Simulation summary

r2SCAN+U run on triclinic CuTi3V2(PO4)6 in P1, #1 finished: ratio of bulk modulus to shear modulus = 2.51, longitudinal sound velocity = 7.85 km s⁻¹, transverse wave speed c_T = 4.01 km s⁻¹, average sound velocity = 4.49 km s⁻¹, Debye characteristic temperature = 582 K, minimum lattice thermal conductivity = 1.7 W/m·K
r2SCAN+rVV10 run on triclinic C8H5Mn2NO8 in P-1, #2 finished: ratio of bulk modulus to shear modulus = 2.41, longitudinal sound velocity = 4.70 km s⁻¹, transverse wave speed c_T = 2.43 km s⁻¹, average sound velocity = 2.72 km s⁻¹, Debye characteristic temperature = 376 K, minimum lattice thermal conductivity = 1.1 W/m·K
DFT (r2SCAN) run on tetragonal YCoGa3Ge in I4mm, #107 (remark: metallic, and in good metals electrons carry most of the heat) finished: ratio of bulk modulus to shear modulus = 1.71, longitudinal sound velocity = 5.01 km s⁻¹, transverse wave speed c_T = 2.87 km s⁻¹, average sound velocity = 3.19 km s⁻¹, Debye characteristic temperature = 368 K, minimum lattice thermal conductivity = 0.90 W/m·K
DFT (r2SCAN) run on Pt6ZnGa in P4/mmm (remark: metallic, and in good metals electrons carry most of the heat) finished: ratio of bulk modulus to shear modulus = 2.96, longitudinal sound velocity = 4.35 km s⁻¹, transverse wave speed c_T = 2.10 km s⁻¹, average sound velocity = 2.36 km s⁻¹, Debye characteristic temperature = 286 K, minimum lattice thermal conductivity = 0.79 W/m·K
DFT (r2SCAN) run on rhombohedral CrVS3 in R-3, #148 finished: ratio of bulk modulus to shear modulus = 1.59, longitudinal sound velocity = 6.75 km s⁻¹, transverse wave speed c_T = 3.95 km s⁻¹, average sound velocity = 4.38 km s⁻¹, Debye characteristic temperature = 506 K, minimum lattice thermal conductivity = 1.2 W/m·K
DFT (r2SCAN) run on cubic RhPTe in P213, #198 finished: ratio of bulk modulus to shear modulus = 1.50, longitudinal sound velocity = 5.86 km s⁻¹, transverse wave speed c_T = 3.48 km s⁻¹, average sound velocity = 3.85 km s⁻¹, Debye characteristic temperature = 433 K, minimum lattice thermal conductivity = 1.0 W/m·K
DFT (r2SCAN) run on MnAg2Au8 in C2/m (remark: metallic, and in good metals electrons carry most of the heat) finished: ratio of bulk modulus to shear modulus = 4.56, longitudinal sound velocity = 3.33 km s⁻¹, transverse wave speed c_T = 1.37 km s⁻¹, average sound velocity = 1.55 km s⁻¹, Debye characteristic temperature = 179 K, minimum lattice thermal conductivity = 0.51 W/m·K
DFT (r2SCAN) run on hexagonal Mg3Ru2PdSn3 in P-62m, #189 (remark: metallic, and in good metals electrons carry most of the heat) finished: ratio of bulk modulus to shear modulus = 2.39, longitudinal sound velocity = 4.79 km s⁻¹, transverse wave speed c_T = 2.48 km s⁻¹, average sound velocity = 2.78 km s⁻¹, Debye characteristic temperature = 318 K, minimum lattice thermal conductivity = 0.80 W/m·K
r2SCAN+rVV10 run on triclinic C32H30Ag2N4O8 in P-1, #2 finished: ratio of bulk modulus to shear modulus = 2.24, longitudinal sound velocity = 4.60 km s⁻¹, transverse wave speed c_T = 2.43 km s⁻¹, average sound velocity = 2.72 km s⁻¹, Debye characteristic temperature = 388 K, minimum lattice thermal conductivity = 1.2 W/m·K
DFT (r2SCAN) run on trigonal V3Mn8Ga in P3m1, #156 (remark: metallic, and in good metals electrons carry most of the heat) finished: ratio of bulk modulus to shear modulus = 1.13, longitudinal sound velocity = 4.84 km s⁻¹, transverse wave speed c_T = 3.09 km s⁻¹, average sound velocity = 3.39 km s⁻¹, Debye characteristic temperature = 426 K, minimum lattice thermal conductivity = 1.1 W/m·K
DFT (r2SCAN) run on tetragonal ZrIrAl5 in P4/mmm, #123 (remark: metallic, and in good metals electrons carry most of the heat) finished: ratio of bulk modulus to shear modulus = 1.61, longitudinal sound velocity = 6.31 km s⁻¹, transverse wave speed c_T = 3.68 km s⁻¹, average sound velocity = 4.08 km s⁻¹, Debye characteristic temperature = 473 K, minimum lattice thermal conductivity = 1.2 W/m·K
DFT (r2SCAN) run on Ni3Pt in Pmmn (remark: metallic, and in good metals electrons carry most of the heat) finished: ratio of bulk modulus to shear modulus = 2.89, longitudinal sound velocity = 4.93 km s⁻¹, transverse wave speed c_T = 2.40 km s⁻¹, average sound velocity = 2.69 km s⁻¹, Debye characteristic temperature = 351 K, minimum lattice thermal conductivity = 1.0 W/m·K
DFT (r2SCAN) run on cubic V3Al in Fm-3m, #225 finished: ratio of bulk modulus to shear modulus = 1.85, longitudinal sound velocity = 6.97 km s⁻¹, transverse wave speed c_T = 3.91 km s⁻¹, average sound velocity = 4.35 km s⁻¹, Debye characteristic temperature = 534 K, minimum lattice thermal conductivity = 1.4 W/m·K
DFT (r2SCAN) run on triclinic Sr3Ca3Ru4O14 in P1, #1 finished: ratio of bulk modulus to shear modulus = 2.47, longitudinal sound velocity = 6.70 km s⁻¹, transverse wave speed c_T = 3.44 km s⁻¹, average sound velocity = 3.85 km s⁻¹, Debye characteristic temperature = 492 K, minimum lattice thermal conductivity = 1.4 W/m·K
DFT (r2SCAN) run on tetragonal ZnAl in P4/nmm, #129 (remark: metallic, and in good metals electrons carry most of the heat) finished: ratio of bulk modulus to shear modulus = 2.13, longitudinal sound velocity = 5.41 km s⁻¹, transverse wave speed c_T = 2.90 km s⁻¹, average sound velocity = 3.24 km s⁻¹, Debye characteristic temperature = 390 K, minimum lattice thermal conductivity = 1.0 W/m·K
DFT (r2SCAN) run on hexagonal TiV4S8 in P63/mmc, #194 finished: ratio of bulk modulus to shear modulus = 1.13, longitudinal sound velocity = 6.18 km s⁻¹, transverse wave speed c_T = 3.94 km s⁻¹, average sound velocity = 4.33 km s⁻¹, Debye characteristic temperature = 505 K, minimum lattice thermal conductivity = 1.2 W/m·K